Computed values

a B2 RhHf(100) slab (terminated by Rh over Hf) was studied in r²SCAN, where its E$_{vac}$ − E$_{F}$ equals 4.45 eV.

B migration by the interstitial mechanism in Y2O3 (bixbyite, charge +3) was studied in RPA+ on HSE06's orbitals (remark: this method missed its lab check), where its migration energy for three-dimensional diffusion equals 2.31 eV.

A $\mathrm{Sr_{Cu}}$ center in CuSr$_{2}$O$_{2}$Br [R$\bar{3}$m, No. 166] was studied in r²SCAN with HSE06 band edges, where its free-to-bound emission linewidth at 300 K (hole capture in charge state 0) equals 0.43 eV.

Within r²SCAN with HSE06 band edges, a $\mathrm{S_{Ga}}$ center in zinc gallium sulfide [P$\bar{4}$2m, No. 111] (growth conditions most conducive to defect formation) is found to have a ΔE$_{f}$(q = +3) with the Fermi energy at the VBM of 0.82 eV, a ΔE$_{f}$(q = +2) with the Fermi energy at the VBM of 1.12 eV, a ΔE$_{f}$(q = +1) with the Fermi energy at the VBM of 1.70 eV, a ΔE$_{f}$(q = 0) with the Fermi energy at the VBM of 2.63 eV, a ΔE$_{f}$(q = -1) with the Fermi energy at the VBM of 4.15 eV and a ΔE$_{f}$(q = -2) with the Fermi energy at the VBM of 6.90 eV.